Formula & Space group & System & Theory & Remark & Result \\
\hline
In5PAsSb3 & Imm2 & - & DFT-PBEsol & - & calculated electronic gap between occupied and empty levels 0.000 eV \\
AlGaTe2 & P-6m2 & point defect Zn_Ga, 1-in-8 replacement & HSE06+D3(BJ) & - & calculated electronic gap between occupied and empty levels 0.000 eV \\
AlRuSrO6 & P312 & point defect Sr_i×, supercell of 27 atoms & DFT-HSE06 & - & calculated electronic gap between occupied and empty levels 0.493 eV; net μ_spin per cell 5 μB; highest spin magnetic moment among all atomic sites 1.075 μB \\
TiBa2S3Se & Immm & point defect Cl_Se, 1-in-5 replacement & DFT-PBEsol & doubtful: it relaxed to a cell whose proportions differ from the given one's by over 8% & calculated electronic gap between occupied and empty levels 0.000 eV \\
WMoSe2Te2 & P-3m1 & Sb substituting for W, 1 in 6 & DFT-r2SCAN & - & calculated electronic gap between occupied and empty levels 0.000 eV \\
copper(I) dicyanamide & Cmcm & point defect Sn_Cu, 1-in-6 replacement & HSE06+D3(BJ) & - & calculated electronic gap between occupied and empty levels 0.000 eV \\
wurtzite gallium phosphide & - & point defect Ir_Ga, 1-in-18 replacement & DFT-HSE06 & - & calculated electronic gap between occupied and empty levels 0.000 eV \\
Sn5Ge3Si4 & P1 & neutral Si vacancy (next to 2 Si and 2 Sn), 24-atom cell & DFT-PBEsol & - & calculated electronic gap between occupied and empty levels 0.000 eV \\
Ba2MgGe2O7 & P-421m & B substituting for Ge, 1 in 4 & PBE0 & - & calculated electronic gap between occupied and empty levels 3.098 eV; net μ_spin per cell 1 μB; highest spin magnetic moment among all atomic sites 0.604 μB \\
AlGa2In4As7 & Cm & point defect Va_As× (site 1 of 7), supercell of 42 atoms & DFT-r2SCAN & doubtful: the moment doesn't fit the electron count, so bands are partly filled on this k-mesh & calculated electronic gap between occupied and empty levels 0.000 eV \\
In4S3Se3 & Pm & point defect Ge_In (site 3 of 8), 1-in-16 replacement & rVV10 & - & calculated electronic gap between occupied and empty levels 0.000 eV \\
Al2Ga6P3As5 & Pm & point defect As_Al× (site 1 of 2), supercell of 32 atoms & DD-r2SCANH & - & calculated electronic gap between occupied and empty levels 0.358 eV \\
Zr3SSe5 & P3m1 & point defect Va_S×, supercell of 36 atoms & HSE06+D3(BJ) & doubtful: the moment doesn't fit the electron count, so bands are partly filled on this k-mesh & calculated electronic gap between occupied and empty levels 0.000 eV; net μ_spin per cell 1.5 μB; highest spin magnetic moment among all atomic sites 0.189 μB \\
B5N2P2As & I-4m2 & point defect Al_B (next to 2 N), 1-in-25 replacement & rev-vdW-DF2 & - & calculated electronic gap between occupied and empty levels 0.000 eV \\
SnPbLa2O6 & R3 & point defect Va_Pb×, supercell of 40 atoms & B3PW91 & - & calculated electronic gap between occupied and empty levels 2.426 eV \\
SC16 gallium arsenide & - & point defect Mg_Ga, 1-in-16 replacement & DFT-HSE06 & - & calculated electronic gap between occupied and empty levels 0.000 eV \\
ScTaS4 & P2/m & As substituting for S (next to 2 Sc and 1 Ta), 1 in 16 & MS0 & - & calculated electronic gap between occupied and empty levels 0.000 eV \\
La2Ti2SiO9 & C2/m & Ca substituting for La (19-fold site), 1 in 4 & DD-r2SCANH & - & calculated electronic gap between occupied and empty levels 2.900 eV; net μ_spin per cell 1 μB; highest spin magnetic moment among all atomic sites 0.452 μB \\
AlSiP3 & Pnma & point defect P_Si×, supercell of 40 atoms & DFT-PBEsol & - & calculated electronic gap between occupied and empty levels 0.000 eV \\
In2Ga4AlSb7 & Imm2 & Se substituting for Sb (next to 1 Ga and 3 In), 1 in 14 & DFT (LDA) & - & calculated electronic gap between occupied and empty levels 0.000 eV \\
In2AlAsSb2 & Pm & neutral Al-on-As antisite (next to 2 Al and 2 In), 24-atom cell & DFT-r2SCAN & - & calculated electronic gap between occupied and empty levels 0.000 eV \\
Ge2As2Te5 & P-3m1 & Nb substituting for As, 1 in 8 & DFT (LDA) & - & calculated electronic gap between occupied and empty levels 0.000 eV \\
Al3In5PSb7 & Pm & point defect Va_Sb× (site 2 of 7), supercell of 32 atoms & DFT-PBEsol & - & calculated electronic gap between occupied and empty levels 0.000 eV \\
HPN2 & P2_12_12_1 & point defect Va_N× (3-fold site), supercell of 32 atoms & DD-r2SCANH & - & calculated electronic gap between occupied and empty levels 3.768 eV; net μ_spin per cell 1 μB; highest spin magnetic moment among all atomic sites 0.272 μB \\